[LDA] Zn-Zr co-doped wurtzite AlN with 25% Zn and 25% Zr on the cation sites, stress-free, one quasi-random Al24Zn12Zr12N48 cell, single domain (remark: not checked against measurements): stress-form piezoelectric constant (e33) = 2.92 C/m², stress-form piezoelectric constant (e31) = -0.66 C/m², stress-form piezoelectric constant (e15) = -0.33 C/m², e31,f = -2.53 C/m²